First-principles data

| compound | symmetry | system | functional | remark | result |
|---|---|---|---|---|---|
| FeCoPt | Imm2 | (100) surface, 5.3 Å film | r2SCAN | - | density of states within about 0.2 eV of the Fermi energy 0.759 states/eV per atom; DOS spin polarization near EF -60.83 %; largest atomic spin magnetic moment 3.228 Bohr magnetons |
| NaFeH3 | P63/mmc | - | HSE06 | doubtful: the run may have ended in a false, metastable or unconverged electronic or spin state | density of states within about 0.2 eV of the Fermi energy 0.184 states/eV per atom; DOS spin polarization near EF -60.50 %; largest atomic spin magnetic moment 2.243 Bohr magnetons |
| tetragonal LaFeSnN | P4/nmm | - | r2SCAN | - | density of states within about 0.4 eV of the Fermi energy 0.306 states/eV per atom; DOS spin polarization near EF -8.74 %; largest atomic spin magnetic moment 2.600 Bohr magnetons |
| Cd2Zn3S2Te3 | Cm | In substituting for Cd (next to 4 Te), 1 in 6 | HSE06 | doubtful | ΔE_sub 1.15 eV |
| cubic BaPt2 | Fd-3m | Cu_Pt defect, site fraction 1/16 | LDA | doubtful: it includes the strain energy of another functional's geometry | ΔE_sub 1.16 eV |
| rhombohedral MgCo4Ga3(11-20) slab | R-3m | 8.1 Å thick | HSE06 | - | work function 4.35 eV |
| cubic FeSeS(001) slab | P2_13 | 8.3 Å thick | PET-OMat-S (machine-learned potential) | - | surface energy 0.87 J/m^2 |
| Ni4Cu4Zn | I4/mmm | - | LDA | - | density of states within about 0.2 eV of the Fermi energy 0.836 states/eV per atom |
| monoclinic HfZr2STe5 | Cm | two-dimensional (2D) nanosheet, thickness of 2 layers | r2SCAN+D3(BJ) | - | cleaving energy 0.35 J/m^2 |
| B1 indium phosphide | - | - | GAM | - | density of states within about 0.4 eV of the Fermi energy 0.520 states/eV per atom |
| alpha-potassium tetrabromozincate | - | Vac_Zn⁰ defect, vs. pure elements, 28 atoms/cell | LDA | doubtful: it includes the strain energy of another functional's geometry | defect formation enthalpy ΔHf 4.37 eV |
| trigonal Rh3Ge2 | P-3m1 | - | r2SCAN | doubtful | density of states within about 0.4 eV of the Fermi energy 0.301 states/eV per atom |
| IrCoSi | P4/nmm | Fe substituting for Ir, 1 in 8 | PBEsol | - | density of states within about 0.4 eV of the Fermi energy 1.033 states/eV per atom; DOS spin polarization near EF -10.40 %; net spin magnetisation per cell 4.95 Bohr magnetons; largest atomic spin magnetic moment 2.377 Bohr magnetons |
| cubic Ni8N(111) slab | Fm-3m | 16.4 Å thick | r2SCAN | - | magnetic moment per atom 0.48 Bohr magnetons per atom |
| monoclinic LaTiP2O8 | C2 | - | r2SCAN+rVV10 | - | largest atomic spin magnetic moment 0.743 Bohr magnetons |
| hexagonal Zr5Ge4 | P6_3/mcm | H_i⁰ defect, 36-atom supercell | PBEsol | - | density of states within about 0.4 eV of the Fermi energy 0.457 states/eV per atom |